DFT results

We ran G0W0@r2SCAN, with spin-orbit coupling where it matters, at 300 K on monoclinic TlAcO3 [No. 11] and found that its density-of-states mass of the holes by G0W0 is 5.30 mₑ.